According to BLYP, MgTaRh2 in Fm-3m has a DOS within ~0.2 eV of E_F of 0.847 states/eV per atom and a mean Fermi velocity ⟨v_F⟩ of 2.948 10⁵ m/s.

At the mBEEF level, Mg5Pd4Pt in P4/mmm (remark: doubtful) shows a DOS within ~0.2 eV of E_F of 0.236 states/eV per atom.

At the PBEsol level, YLuSb in P4/nmm shows a heat of formation of -0.85 eV atom⁻¹.

According to HSE06, Co2NiGe in P4/mmm (remark: doubtful; without LO-TO splitting) has a highest-frequency Γ mode without LO–TO splitting of 268 1/cm.

At the SevenNet-l3i5 (machine-learned potential) level, K6AsBi in P-6m2 (-1% biaxial strain in the (10-10) plane) shows a mean atomic volume of 42.4 Å^3/atom.

According to PBEsol, NiV2Si2 in P4/mbm (remark: doubtful: two programs disagree under PBEsol) has an imaginary refractive index (589 nm) of 2.901.

At the PBEsol level, Cu5Zn4In in P4/mmm shows a lowest optical-branch frequency at the BZ center (negative for an imaginary mode) of 58.47 1/cm.

At the PBEsol level, CaMnAsH in P4/nmm (at 15 GPa) shows a mean atomic volume of 12.5 Å^3/atom.

According to r²SCAN, SnCd5Se3TeS2 in Cm has an a of 13.43 Å, a unit cell dimension b of 4.076 Å, a lattice parameter c of 11.44 Å, a crystal density of 6.501 g/cm³, an average nearest-neighbour interatomic distance of 2.790 Å and an angle β between the conventional lattice vectors a and c of 115.2 °.

According to PBEsol, SrFeHgGa2 in P4/mmm (remark: not the ground state; doubtful) has a mean atomic volume of 21.2 Å^3/atom.

At the HSE06 level, Ta3MoN2 in P-3m1 (P-3m1 ordering, 25% unlike pairs) shows a DOS within ~0.4 eV of E_F of 0.452 states/eV per atom.

According to PBEsol, LiSnCl3 in Pm has a calculated E_g of 2.97 eV.